| Crystal | Symmetry | System | Functional | Mean transverse normal strain [%] |
|---|---|---|---|---|
| tetragonal CoAgAl | I4mm | uniaxially strained by +0.8% along [001] | GGA-PBE | -0.295 |
| ZrAl | P4/mmm | -0.8% uniaxial strain along [001] | r²SCAN | 0.257 |